Simulation summary

Task: estimate the r²SCAN with HSE06's shift result for amorphous Sb20In6Te74 (remark: a learned potential made the glass; this method failed a lab check: Tauc gap, between like materials).
Answer: calculated Tauc gap 0.618 eV

Task: estimate the DFT-r2SCAN result for melt-quenched amorphous (SnO2)0.734(Ga2O3)0.158(In2O3)0.108 (remark: a learned potential made the glass).
Answer: static dielectric constant 13.8

Task: estimate the DFT-HSE06 result for amorphous As38Te34.1Se27.9 (remark: a learned potential made the glass).
Answer: calculated gap without tail states 1.63 eV

Q: What does DFT-HSE06 give for amorphous Si65Al29Y6 oxynitride with 20% N (remark: a learned potential made the glass)?
A: The calculated gap with tail states is 4.69 eV.

Task: estimate the DFT-r2SCAN result for melt-quenched amorphous 66.3ZrO2·25TiO2·8.7La2O3 (remark: a learned potential made the glass).
Answer: static dielectric constant 22.9

Q: What does r²SCAN with HSE06's shift give for melt-quenched amorphous 61.3Y2O3·38.7TiO2 (remark: a learned potential made the glass)?
A: The calculated Tauc gap is 4.70 eV and the refractive index at 633 nm is 2.065.

Task: estimate the DFT-r2SCAN result for melt-quenched amorphous 57SrO·43SiO2 (remark: a learned potential made the glass).
Answer: formation energy -3.172 eV/atom

Q: What does DFT-r2SCAN give for melt-quenched amorphous Ge43Si17Se40 (remark: a learned potential made the glass)?
A: The static dielectric constant is 16.0.

Task: estimate the r²SCAN+rVV10 result for amorphous Si79Al21 oxynitride with 27% N (remark: a learned potential made the glass).
Answer: density 2.556 g/cm³, Young's modulus 114 GPa, mean coordination of the cations 4.03, mean bond length 1.690 Å and formation energy -2.40 eV/atom

Q: What does DFT-HSE06 give for melt-quenched amorphous SiO1.66N0.226 (remark: a learned potential made the glass)?
A: The calculated gap with tail states is 5.59 eV.

Task: estimate the r²SCAN+rVV10 result for amorphous In73Zn17Ga10 oxide (remark: a learned potential made the glass).
Answer: density 6.568 g/cm³, Young's modulus 110 GPa, mean coordination of the cations 5.27, mean bond length 2.115 Å and formation energy -1.77 eV/atom

Task: estimate the DFT-r2SCAN result for melt-quenched amorphous 75ZnO·14WO3·11SnO2 (remark: a learned potential made the glass).
Answer: static dielectric constant 16.4

Task: estimate the DFT-r2SCAN result for a-Ni46Fe38B16 (remark: a learned potential made the glass).
Answer: density 7.993 g/cm³, mean coordination 12.2, mean bond length 2.451 Å and formation energy -0.0139 eV/atom

Task: estimate the r²SCAN with HSE06's shift result for melt-quenched amorphous (ZrO2)0.9(SiO2)0.1 (remark: a learned potential made the glass).
Answer: calculated Tauc gap 5.12 eV and refractive index at 633 nm 2.123

Q: What does r²SCAN with HSE06's shift give for melt-quenched amorphous Ge15Se27S58 (remark: a learned potential made the glass; this method failed a lab check: Tauc gap, between like materials)?
A: The calculated Tauc gap is 2.04 eV.

Task: estimate the DFT-r2SCAN result for melt-quenched amorphous 48.2BaO·20.5La2O3·31.3SiO2 (remark: a learned potential made the glass).
Answer: static dielectric constant 16.9